Calculated properties

Compound	Symmetry	Case	Functional	Distance from the Y atom to its nearest neighbour, N (charge +1) [Å]	Displacement of the Y atom from the lattice site (charge +1) [Å]
InAl7N8	Cm, #8	Y at the In position (YIn), alloy with ordered site occupancies	DFT-HSE06	2.12	0.14